Computed values

Calculations on rhenium(VI) fluoride (ReF₆) [Pnma] with r²SCAN+rVV10 yield an absolute difference between majority- and minority-spin VBM energies of 3.75 eV and an E_CBM(opposite spin) − E_CBM of 0.37 eV. With r²SCAN+rVV10, we obtain for Cs2TaBr2Cl4 [I4/mmm] an absolute difference between majority- and minority-spin VBM energies of 2.74 eV and an E_CBM(opposite spin) − E_CBM of 0.38 eV.